DFT results

Q: What does r²SCAN give for a (210) slab of cubic Cd$_3$BeTe$_4$ [P-43m]?
A: The surface energy σ is 0.35 J m-2.

Q: What does LDA give for a (102) slab of B27 hafnium monoboride?
A: The surface energy σ is 2.78 J m-2.

Q: What does r2SCAN+rVV10 give for a (01-12) slab of rhombohedral Li$_2$Si [R-3m]?
A: The surface energy σ is 0.56 J m-2.

Q: What does r²SCAN give for the (100) surface of Cu8Mg4Ge4SbTe15 [Cm]?
A: The surface energy σ is 0.34 J m-2.